DFT results

Task: estimate the DFT-r2SCAN result for TaPd8 (I4/mmm, tetragonal).
Answer: unscreened free-electron (Drude) plasma energy 5.11 eV, minimum unscreened plasma energy over polarizations 4.83 eV, lowest volume plasmon energy E_p 8.67 eV, localized surface plasmon resonance quality factor −ε_1/ε_2 at 633 nm 0.05, solar absorptivity of the opaque material 36 % and fraction of daylight transmitted by a 10-nm-thick film 17 %

Q: What does DFT-r2SCAN give for Li2HfAl9 (P4/mmm)?
A: The unscreened free-electron (Drude) plasma energy is 5.59 eV, the minimum unscreened plasma energy over polarizations is 4.58 eV, the lowest volume plasmon energy E_p is 15.58 eV, the localized surface plasmon resonance quality factor −ε_1/ε_2 at 633 nm is 0.31, the solar absorptivity of the opaque material is 30 % and the fraction of daylight transmitted by a 10-nm-thick film is 10 %.

Task: estimate the DFT-r2SCAN result for Ti4Ge2CN (P-3m1, trigonal).
Answer: unscreened free-electron (Drude) plasma energy 4.80 eV, minimum unscreened plasma energy over polarizations 3.47 eV, lowest volume plasmon energy E_p 17.05 eV, solar absorptivity of the opaque material 44 %, fraction of daylight transmitted by a 10-nm-thick film 25 % and width of the hyperbolic region 0.00 eV

Q: What does DFT-r2SCAN give for MgGa12Al6 (R-3, rhombohedral)?
A: The unscreened free-electron (Drude) plasma energy is 8.84 eV, the minimum unscreened plasma energy over polarizations is 8.75 eV, the lowest volume plasmon energy E_p is 14.28 eV, the localized surface plasmon resonance quality factor −ε_1/ε_2 at 633 nm is 3.4, the solar absorptivity of the opaque material is 7 % and the fraction of daylight transmitted by a 10-nm-thick film is 8 %.

Q: What does DFT-r2SCAN give for Ca4Ag3Au (Pmm2, orthorhombic)?
A: The unscreened free-electron (Drude) plasma energy is 4.65 eV, the minimum unscreened plasma energy over polarizations is 4.13 eV, the localized surface plasmon resonance quality factor −ε_1/ε_2 at 633 nm is 0.87, the solar absorptivity of the opaque material is 31 %, the fraction of daylight transmitted by a 10-nm-thick film is 41 % and the average interband ε₂ between 800 and 2500 nm is 27.

Task: estimate the DFT-r2SCAN result for Mg3RhIn4 (I4/mmm, tetragonal).
Answer: unscreened free-electron (Drude) plasma energy 6.14 eV, minimum unscreened plasma energy over polarizations 4.41 eV, lowest volume plasmon energy E_p 12.19 eV, localized surface plasmon resonance quality factor −ε_1/ε_2 at 633 nm 0.49, solar absorptivity of the opaque material 28 % and fraction of daylight transmitted by a 10-nm-thick film 18 %

Q: What does DFT-r2SCAN give for Mg4RhAg3 (P4/mmm, tetragonal)?
A: The unscreened free-electron (Drude) plasma energy is 6.30 eV, the minimum unscreened plasma energy over polarizations is 5.51 eV, the lowest volume plasmon energy E_p is 8.28 eV, the localized surface plasmon resonance quality factor −ε_1/ε_2 at 633 nm is 1.2, the solar absorptivity of the opaque material is 23 % and the fraction of daylight transmitted by a 10-nm-thick film is 31 %.

Q: What does DFT-r2SCAN give for Pt2AgAu9 (P4/mmm)?
A: The unscreened free-electron (Drude) plasma energy is 6.50 eV, the minimum unscreened plasma energy over polarizations is 6.43 eV, the lowest volume plasmon energy E_p is 23.45 eV, the localized surface plasmon resonance quality factor −ε_1/ε_2 at 633 nm is 0.56, the solar absorptivity of the opaque material is 30 % and the fraction of daylight transmitted by a 10-nm-thick film is 30 %.

Q: What does DFT-r2SCAN give for ScHf3Ge4 (Pm)?
A: The unscreened free-electron (Drude) plasma energy is 3.43 eV, the minimum unscreened plasma energy over polarizations is 2.68 eV, the lowest volume plasmon energy E_p is 17.92 eV, the solar absorptivity of the opaque material is 47 %, the fraction of daylight transmitted by a 10-nm-thick film is 26 % and the width of the hyperbolic region is 0.00 eV.

Task: estimate the DFT-r2SCAN result for BaSrAu4 (P6/mmm, hexagonal).
Answer: unscreened free-electron (Drude) plasma energy 4.49 eV, minimum unscreened plasma energy over polarizations 3.21 eV, lowest volume plasmon energy E_p 7.47 eV, localized surface plasmon resonance quality factor −ε_1/ε_2 at 633 nm 0.06, solar absorptivity of the opaque material 50 % and fraction of daylight transmitted by a 10-nm-thick film 39 %

Task: estimate the DFT-r2SCAN result for Ca2Rh2Tl3 (C2/m, monoclinic).
Answer: unscreened free-electron (Drude) plasma energy 3.47 eV, minimum unscreened plasma energy over polarizations 2.67 eV, lowest volume plasmon energy E_p 10.71 eV, localized surface plasmon resonance quality factor −ε_1/ε_2 at 633 nm 0.12, solar absorptivity of the opaque material 42 % and fraction of daylight transmitted by a 10-nm-thick film 28 %

Q: What does DFT-r2SCAN give for SmPd2Ga2 (I4/mmm, tetragonal)?
A: The unscreened free-electron (Drude) plasma energy is 5.47 eV, the minimum unscreened plasma energy over polarizations is 5.38 eV, the lowest volume plasmon energy E_p is 13.69 eV, the localized surface plasmon resonance quality factor −ε_1/ε_2 at 633 nm is 1.1, the solar absorptivity of the opaque material is 32 % and the fraction of daylight transmitted by a 10-nm-thick film is 48 %.

Q: What does DFT-r2SCAN give for VMoZn4 (F-43m, cubic)?
A: The unscreened free-electron (Drude) plasma energy is 2.92 eV, the lowest volume plasmon energy E_p is 16.10 eV, the solar absorptivity of the opaque material is 46 %, the fraction of daylight transmitted by a 10-nm-thick film is 12 % and the average interband ε₂ between 800 and 2500 nm is 18.

Q: What does DFT-r2SCAN give for IrCuAl2 (Cmme)?
A: The unscreened free-electron (Drude) plasma energy is 1.95 eV, the minimum unscreened plasma energy over polarizations is 1.76 eV, the lowest volume plasmon energy E_p is 20.18 eV, the onset of interband transitions is 0.64 eV, the solar absorptivity of the opaque material is 50 % and the fraction of daylight transmitted by a 10-nm-thick film is 18 %.

Q: What does DFT-r2SCAN give for Sc4Pd2CuGa (R-3m)?
A: The unscreened free-electron (Drude) plasma energy is 4.45 eV, the minimum unscreened plasma energy over polarizations is 4.34 eV, the lowest volume plasmon energy E_p is 12.99 eV, the localized surface plasmon resonance quality factor −ε_1/ε_2 at 633 nm is 0.22, the solar absorptivity of the opaque material is 42 % and the fraction of daylight transmitted by a 10-nm-thick film is 50 %.

Q: What does DFT-r2SCAN give for RhPt2Cu (R-3m, rhombohedral)?
A: The unscreened free-electron (Drude) plasma energy is 6.71 eV, the minimum unscreened plasma energy over polarizations is 5.04 eV, the localized surface plasmon resonance quality factor −ε_1/ε_2 at 633 nm is 0.87, the solar absorptivity of the opaque material is 21 %, the fraction of daylight transmitted by a 10-nm-thick film is 18 % and the width of the hyperbolic region is 0.00 eV.